First-principles data

Within TASK, an O-vacancy defect near the SiO₂–4H-SiC(112̄0) interface (0.6 Å into the amorphous SiO2 from interface 1, at a site bonded to 2 Si) (remark: one site in one model; one charge is only metastable; the same calculation in HSE06 missed its lab check) is found to have a transition level above valence band of 4H-SiC (+2/+1) of -0.42 eV and a transition level above valence band of 4H-SiC (+1/0) of -0.17 eV.